Simulation summary

SrCd$_{2}$Sb$_{2}$ [P$\bar{3}$m1, #164] by r2SCAN+rVV10 => bulk modulus 45 GPa
Hf$_{5}$Se$_{8}$ [C2/m, #12] by r2SCAN+rVV10 => bulk modulus 70 GPa